Calculated properties

According to r2SCAN, the (001) facet of Ru6Ti5As in Immm, #71 (thickness t = 6.4 Å) has a surface energy of 2.88 J/m².
At the PBEsol level, the (100) surface of B19 MoRh in Pmma (6.6 Å film) shows a surface energy of 2.81 J/m².
According to EAM (force field), the (100) facet of Pt2FeTi in I4/mmm, #139 (thickness t = 7.7 Å) has a surface energy of 2.31 J/m².
According to rVV10, the (001) facet of MoUC2 in Pnma, #62 (thickness t = 11.0 Å) (remark: doubtful: it includes the strain energy of another functional's geometry) has a surface energy of 3.17 J/m².